Calculated properties

formula; symmetry; case; method; remark; specific surface energy [J/m2]; experiment
Zr3RhCu2; Cmmm; (100) surface, 9.1-Å-thick slab; PBEsol; -; 1.74; -
MnP-type PdGe; Pnma; (001) surface, 6.2 Å film; PET-OMAD-S (machine-learned potential); -; 1.27; -
WC-type molybdenum monophosphide; -; (11-20) surface, 9.7-Å-thick slab; PBEsol; doubtful: it includes the strain energy of another functional's geometry; 2.71; -
CuBiSCl2; Cmcm; (100) surface, 4.0-Å-thick slab; PBE; -; 0.08; -
orthorhombic platinum monogermanide; -; (001) surface, 12.3-Å-thick slab; SevenNet-l3i5 (machine-learned potential); -; 0.90; -
VPtNi; Imm2; (010) surface, 3.7-Å-thick slab; RPBE; doubtful: it includes the strain energy of another functional's geometry; 2.67; -
monoclinic cobalt monogermanide; C2/m; (100) surface, 5.6-Å-thick slab; LDA; -; 2.19; -
elemental potassium; Im-3m; (001) surface, 10.4-Å-thick slab; WC; doubtful: it includes the strain energy of another functional's geometry; 0.13; K (Im-3m): mean surface energy = 0.12 J/m²
hafnium zirconate; P21/c; (001) surface, 10.7-Å-thick slab; PBEsol; -; 1.47; -
indium monoantimonide; -; (110) surface, 9.1-Å-thick slab; PET-OMat-S (machine-learned potential); -; 0.35; -
body-centered cubic gold; -; (110) surface, 4.7-Å-thick slab; PBEsol; doubtful: it includes the strain energy of another functional's geometry; 1.14; Au (Fm-3m): mean surface energy = 1.41 J/m² (at melting point, in vacuum, zero creep)
AuBe; P213; (001) surface, 4.7 Å film; PBE; doubtful: it includes the strain energy of another functional's geometry; 1.10; -
rutile tin(IV) oxide; P42/mnm; (100) surface, 11.9-Å-thick slab; PBE; doubtful: it includes the strain energy of another functional's geometry; 1.04; -
NiZnSn2; P-3m1; (10-10) surface, 14.4-Å-thick slab; r²SCAN; doubtful: it includes the strain energy of another functional's geometry; 0.90; -
PdNiGe2; Pmn21; (100) surface, 7.1-Å-thick slab; PBEsol; doubtful: it includes the strain energy of another functional's geometry; 1.44; -
aluminium nitride; -; (10-10) surface, 8.1-Å-thick slab; PBE+D4; doubtful: it includes the strain energy of another functional's geometry; 2.51; -
Hf3As2S3; P-62m; (10-10) surface, 18.5-Å-thick slab; MACE-MPA-0 (machine-learned potential); -; 1.39; -
wurtzite aluminum monophosphide; P63mc; (10-10) surface, 13.5-Å-thick slab; CHGNet 0.3.0+D3(BJ) (machine-learned potential); -; 0.74; -
Si3C2Ge; I-4m2; (100) surface, 6.6-Å-thick slab; r²SCAN; doubtful: it includes the strain energy of another functional's geometry; 1.38; -
Sc2BC2; I4/mmm; (110) surface, 4.7-Å-thick slab; PET-OMat-S (machine-learned potential); -; 1.16; -
ilmenite magnesium metastannate; -; (0001) surface, 9.4-Å-thick slab; PBEsol; -; 0.99; -
FeSi-type RuGe; -; (001) surface, 4.8-Å-thick slab; PBE; doubtful: it includes the strain energy of another functional's geometry; 1.18; -
B-tantalum(V) oxide; -; (001) surface, 5.4-Å-thick slab; PBEsol; -; 1.66; -
TiVC2; P4/mmm; (110) surface, 8.4-Å-thick slab; SevenNet-l3i5 (machine-learned potential); -; 1.59; -